Calculated properties

1. Al7P2AsSb4 (R3m): MS1 (remark: doubtful: it includes the strain energy of another functional's geometry) enthalpy of formation -0.4 eV atom⁻¹
2. C18H12N4 (P-1), at p = 1.5 GPa: HSE06+D3 calculated electronic band gap 2.2 eV
3. ZrCoNiZn (F222), -1.5% biaxial strain in the (110) plane: r2SCAN a-axis length 5.675 Å, cell length b 5.877 Å, cell parameter along the c axis 6.464 Å, density 8.450 g/cm^3, mean nearest-neighbor separation 2.604 Å, minimum first-shell distance around Co 2.604 Å
4. MnNbAs (P-62m): PBEsol (remark: not the ground state) calculated electronic band gap 0.0 eV